Computed values

transition-state theory on rev-vdW-DF2//r²SCAN+rVV10 (no better than guessing on published processes) predicts that the initial uptake of MoCl5 with no inhibitor on amorphous MoO3 with 4.1 OH per nm² (a model of molybdenum's native oxide) versus amorphous SiO2 with 4.1 OH per nm² (precursor at 10 Pa) (remark: this method missed its lab check on sticking probabilities; first steps on ideal surfaces, not a film's selectivity; one patch of a glass that a learned potential made; the limits are for a further step that takes 1 s or no time; the slab has a lower form; this approach missed its lab check on selectivity; uptake on SiO2 may be too low; uptake on oxidised Mo is rough) has a lower bound of log10 of the oxidized-Mo-to-SiO₂ uptake-rate ratio at 250 °C of -1.5, a lower bound of log10 of the oxidized-Mo-to-SiO₂ uptake-rate ratio at 400 °C of -1.1, a lower bound of log10 of the oxidized-Mo-to-SiO₂ uptake-rate ratio at 550 °C of -0.9, an upper limit of log10 of the uptake rate on oxidized Mo over that on SiO₂ at 250 °C of 1.9, an upper limit of log10 of the uptake rate on oxidized Mo over that on SiO₂ at 400 °C of 2.2 and an upper limit of log10 of the uptake rate on oxidized Mo over that on SiO₂ at 550 °C of 2.0.